compound & method & remark & result \\
\hline
crystalline Mo3Cr deposited on a-HfO2 & r2SCAN with HSE06 band edges & a learned potential made the glass; doubtful & p-type SBH 3.977 eV \\
largely disordered CaRh deposited on a-HfO2, interfacial oxygen 7 nm⁻² & r2SCAN with HSE06 band edges & a learned potential made the glass; doubtful & p-type SBH 4.195 eV \\
a-Zr0.8Sc0.2O1.9/GaN heterojunction & DFT-r2SCAN & a learned potential made the glass & volumetric mass density of the gate dielectric 4.965 g/cm³; gate dielectric optical permittivity ε_opt 4.429 \\
α-Ti3SiC2(0001)/InSe(0001) (P63/mmc) & r2SCAN+rVV10 & this method failed a lab check: work of separation & work of separation 2.55 J/m^2 \\
PbHfO3–SrSnO3 heterointerface (substrate: LaScO3(001)) & a dielectric-dependent hybrid + spin-orbit coupling & - & VBO (first layer − the second layer) 1.421 eV; calculated energy gap of the first layer 3.482 eV; calculated energy gap of the second layer 4.255 eV \\
K0.5Na0.5NbO3–LaAl0.5Sc0.5O3 heterointerface (substrate: K0.5Na0.5NbO3(001)) & a dielectric-dependent hybrid + spin-orbit coupling & this method failed a lab check: barrier for electrons & CBO (second layer − the first layer) 3.180 eV \\
P21/c As2Se3(010) on P-43m Cu3TaTe4(110) & r2SCAN+rVV10 with HSE06 band edges & - & VBO (film − the substrate) -0.99 eV; CBO (film − the substrate) -0.66 eV \\
KNbO3–BiInO3 heterointerface (substrate: KNbO3(001)) & a dielectric-dependent hybrid + spin-orbit coupling & this method failed a lab check: barrier for electrons & CBO (second layer − the first layer) 1.363 eV \\